{"compound": "CdS₅Zn₄", "space_group": "No. 160", "system": "uniaxially strained by +2% along [0001]", "method": "GGA-PBEsol", "unit-cell parameter a [Å]": 3.821, "c-axis length [Å]": 48.53, "mass density [g/cm^3]": 4.337, "average distance from each atom to its closest neighbor [Å]": 2.351, "minimum first-shell coordination distance d_min of Zn [Å]": 2.329, "d_max from Zn to its first coordination shell [Å]": 2.345}
{"compound": "CdPTe3", "space_group": "C2/m", "system": "-1.5% biaxial strain in the (001) plane", "method": "PBE+D3(BJ)", "unit-cell parameter a [Å]": 6.878, "lattice constant b [Å]": 11.92, "c-axis length [Å]": 7.473, "mass density [g/cm^3]": 5.969, "average distance from each atom to its closest neighbor [Å]": 2.523, "minimum first-shell coordination distance d_min of Cd [Å]": 2.984}
{"compound": "MgMnTe₂", "space_group": "No. 8", "method": "GGA-PBEsol", "unit-cell parameter a [Å]": 7.664, "lattice constant b [Å]": 4.495, "c-axis length [Å]": 7.287, "mass density [g/cm^3]": 4.424, "average distance from each atom to its closest neighbor [Å]": 2.700, "cell angle beta (conventional cell) [°]": 90.58}
{"compound": "HfO₈TiZr₂", "space_group": "No. 10", "system": "ε_biax = +2% in the (001) plane", "method": "r²SCAN", "unit-cell parameter a [Å]": 4.880, "lattice constant b [Å]": 3.249, "c-axis length [Å]": 9.342, "mass density [g/cm^3]": 6.019, "average distance from each atom to its closest neighbor [Å]": 2.049, "minimum first-shell coordination distance d_min of Hf [Å]": 2.094}
{"compound": "O₄TiV", "space_group": "No. 30", "method": "GGA-PBEsol", "unit-cell parameter a [Å]": 4.856, "lattice constant b [Å]": 4.478, "c-axis length [Å]": 5.438, "mass density [g/cm^3]": 4.572, "average distance from each atom to its closest neighbor [Å]": 1.859, "minimum first-shell coordination distance d_min of V [Å]": 1.851}
{"compound": "AsGaInSb", "space_group": "No. 156", "system": "ε_biax = +1.5% in the (0001) plane", "method": "GGA-PBE", "unit-cell parameter a [Å]": 4.451, "c-axis length [Å]": 21.37, "mass density [g/cm^3]": 5.180, "average distance from each atom to its closest neighbor [Å]": 2.647, "minimum first-shell coordination distance d_min of Sb [Å]": 2.683, "d_max from Sb to its first coordination shell [Å]": 2.873}
{"compound": "GeIn₂O₇Si", "space_group": "No. 8", "system": "ε_biax = -2.4% in the (010) plane", "method": "GGA-PBE", "unit-cell parameter a [Å]": 6.560, "lattice constant b [Å]": 9.106, "c-axis length [Å]": 4.771, "mass density [g/cm^3]": 5.281, "average distance from each atom to its closest neighbor [Å]": 1.771, "minimum first-shell coordination distance d_min of O [Å]": 1.610}
{"compound": "AgAuNi₂", "space_group": "No. 25", "system": "uniaxially strained by -3% along [100]", "method": "GGA-PBEsol", "unit-cell parameter a [Å]": 2.635, "lattice constant b [Å]": 4.345, "c-axis length [Å]": 4.776, "mass density [g/cm^3]": 12.82, "average distance from each atom to its closest neighbor [Å]": 2.635, "minimum first-shell coordination distance d_min of Ag [Å]": 2.635}
{"compound": "MoSe₄Te₄W₃", "space_group": "No. 156", "system": "ε_biax = -1% in the (0001) plane", "method": "rev-vdW-DF2", "unit-cell parameter a [Å]": 3.385, "c-axis length [Å]": 27.43, "mass density [g/cm^3]": 8.993, "average distance from each atom to its closest neighbor [Å]": 2.619, "minimum first-shell coordination distance d_min of Se [Å]": 2.542, "d_max from Se to its first coordination shell [Å]": 2.557}
{"compound": "CrF₁₀K₂V", "space_group": "No. 26", "method": "PBE+U", "unit-cell parameter a [Å]": 5.672, "lattice constant b [Å]": 7.668, "c-axis length [Å]": 10.13}
{"compound": "MoN₃TiZr", "space_group": "No. 156", "method": "GGA-PBEsol", "unit-cell parameter a [Å]": 3.069, "c-axis length [Å]": 7.556, "mass density [g/cm^3]": 7.464, "average distance from each atom to its closest neighbor [Å]": 2.151}
{"compound": "Hf₃N₂O₃", "space_group": "No. 63", "system": "uniaxially strained by -0.75% along [100]", "method": "GGA-PBEsol", "unit-cell parameter a [Å]": 3.992, "lattice constant b [Å]": 10.51, "c-axis length [Å]": 10.51, "mass density [g/cm^3]": 9.208, "average distance from each atom to its closest neighbor [Å]": 2.080, "minimum first-shell coordination distance d_min of O [Å]": 2.062}